Simulation summary

Na$_2$Cd$_2$F$_4$BrCl [I4mm]; r2SCAN+D4 (remark: without LO-TO splitting); maximum zone-center phonon frequency (no LO-TO splitting) 466 cm^-1
Zn5Se3Te2 [R3m]; optB86b-vdW; electron effective mass 0.08 mₑ
BaSi4O9 [C2]; DFT-r2SCAN; avg. NN distance at the Ba site (7 neighbors) 2.699 Å
CsRbAu$_2$Te$_2$Se$_4$ [C2]; OFR2; V/N 31.8 A^3/atom
MgCN$_2$ [R-3m], (11-20)-plane biaxial strain: +1%, cell clamped out of plane; mBEEF; calculated E$_{gap}$ 4.46 eV
La$_5$Ag [P4/mmm], +3% biaxial strain parallel to (110); PET-OMat-S (machine-learned potential); V/N 35.0 A^3/atom
In$_2$AgSn$_2$ [P-3m1]; DFT-r2SCAN; V/N 26.6 A^3/atom
BaLa$_2$O$_2$ [I4/mmm], lattice fixed to that of BaY$_2$O$_2$; DFT-HSE06; N(E) within ~0.2 eV of E$_F$ 0.646 states/eV per atom
Cd$_2$ZnSe$_3$ [I-4m2], at 6 GPa; DFT-r2SCAN; a-axis lattice constant 4.076 Å; lattice parameter c 17.68 Å; D$_{calc}$ 5.960 g cm⁻³; mean nearest-neighbour distance 2.489 Å; d$_{min}$(Se–first shell) 2.408 Å; d$_{max}$ from Se to its first coordination shell 2.574 Å
brownmillerite Sr$_2$In$_2$O$_5$ [Ima2], (100)-plane biaxial strain: +2.4%, cell clamped out of plane; DFT-PBEsol (remark: doubtful); mean electronic dielectric constant ε$_∞$ 4.399; long-wavelength index of refraction (isotropic average) 2.097
Rb2TeO2F4 [I4/m], -2.4% uniaxial strain along [001], other dimensions held; HSE12; calculated minimum vertical band gap 5.842 eV
SrSe$_3$ [P-42$_1$m]; PET-OMat-S (machine-learned potential); V/N 26.7 A^3/atom
In$_3$Ga$_5$N$_8$ [P3m1]; PET-OMat-S (machine-learned potential) (remark: without LO-TO splitting); maximum zone-center phonon frequency (no LO-TO splitting) 668 cm^-1
LaIr2B2N [I4/mmm], +0.8% uniaxial strain along [001]; HSE03; frequency of the lowest Γ-point optical mode (negative values denote imaginary frequencies) 103.5 cm^-1
MoAu$_3$ [R-3m]; DFT-r2SCAN; D$_{calc}$ 16.84 g cm⁻³; mean nearest-neighbour distance 2.842 Å; a-axis lattice constant 2.866 Å; lattice parameter c 28.56 Å; avg. NN distance at the Au site (12 neighbors) 2.894 Å
MgZn$_3$O$_4$ [P-43m], [001] axis strained uniaxially by -1.5%; DFT-r2SCAN; D$_{calc}$ 4.996 g cm⁻³; mean nearest-neighbour distance 1.966 Å; d$_{min}$(O–first shell) 1.959 Å; d$_{max}$ from O to its first coordination shell 1.978 Å; ⟨ε$_⊥$⟩ 0.656 %